Computed values

At the r2SCAN+rVV10 level, Hf1 Pt1 S4 in P1 (pressurized to 3 GPa) shows a conduction-band effective mass of 0.67 m_0.
At the HSE06 level, Mg1 O3 V1 in Cmcm ((100) in-plane biaxial strain of +0.8%) shows a conduction-band effective mass of 2.06 m_0.
According to BEEF-vdW, Ca1 Ge2 O7 Ti1 in C2 (remark: doubtful) has a conduction-band effective mass of 3.02 m_0.
At the WC level, rocksalt AlN (+1.5% uniaxial deformation along [001], cell otherwise fixed) shows a conduction-band effective mass of 0.39 m_0.
According to PBEsol, CaPb2Hf3O9 in Cmmm (at 4.5 GPa) has a conduction-band effective mass of 0.55 m_0.
According to optPBE-vdW, Ba1 F6 Si1 in R-3 has a conduction-band effective mass of 0.54 m_0.
At the PBEsol level, S2 Sc2 Te1 in Immm shows a conduction-band effective mass of 0.49 m_0.
According to GLLB-SC, Ag1 F6 Na2 Tl1 in R3 (pressurized to 2.5 GPa) has a conduction-band effective mass of 0.73 m_0.
At the TM level, Hf2 O6 Sn1 Zn1 in R3 shows a conduction-band effective mass of 1.25 m_0.
According to HSE06, Br2 Cl2 I2 Rb2 Te1 in C2/m (uniaxial strain ∥ [010]: -1.5%) (remark: doubtful) has a conduction-band effective mass of 0.59 m_0.
At the rVV10 level, C$_{6}$H$_{10}$F$_{6}$N$_{2}$Si in P2/c (pressurized to 4 GPa) shows a conduction-band effective mass of 1.82 m_0.
According to r²SCAN, Pb3 S1 Se1 Te1 in C2/m ((100) in-plane biaxial strain of -2.4%) has a conduction-band effective mass of 0.15 m_0.
At the r2SCAN+D3(BJ) level, Bi2 S1 Sb2 Te5 in P2/m shows a conduction-band effective mass of 0.12 m_0.
According to GFN1-xTB (tight binding), 21R-SiC (pressurized to 6 GPa) has a conduction-band effective mass of 0.58 m_0. In the lab, SiC (α, wurtzite, P63mc) at ambient pressure shows an electron mass of 0.6 m_e.
At the PBEsol level, F2 Nb1 O8 V1 Zr2 in Cm (remark: doubtful) shows a conduction-band effective mass of 1.88 m_0.
At the HSE06 level, Be1 Mg7 S6 Se2 in P3m1 shows a conduction-band effective mass of 0.26 m_0.